* Al/o-HfO$_2$/Al stack in short circuit ((001)-oriented Pca2_1 film, (111)-oriented metal), 8 cation planes thick, fcc Al strained to fit the film, abrupt single-domain model, polarization counted from cubic fluorite, at the interface that the polarization points toward: r²SCAN+rVV10 (remark: not checked against measurements; the electrode is strained by up to 7.3%) areal density of contacts from the film's O to the electrode's Al 7.6 per nm², shortest length of contacts from the film's O to the electrode's Al 1.89 Å, mean length of contacts from the film's O to the electrode's Al 1.89 Å, areal density of contacts from the film's Hf to the electrode's Al 30.6 per nm², shortest length of contacts from the film's Hf to the electrode's Al 2.92 Å, mean length of contacts from the film's Hf to the electrode's Al 3.08 Å
* a shorted capacitor of tetragonal (P4mm) BaTiO3 (001) between Al(001) electrodes, 17 cation planes thick, ending in TiO2, fcc Al strained to fit the film, abrupt single-domain model, at the interface that the polarization points away from: r²SCAN+rVV10 (remark: not checked against measurements) areal density of contacts from the film's O to the electrode's Al 12.7 per nm², shortest length of contacts from the film's O to the electrode's Al 1.87 Å, mean length of contacts from the film's O to the electrode's Al 1.87 Å, areal density of contacts from the film's Ti to the electrode's Al 25.4 per nm², shortest length of contacts from the film's Ti to the electrode's Al 2.89 Å, mean length of contacts from the film's Ti to the electrode's Al 2.89 Å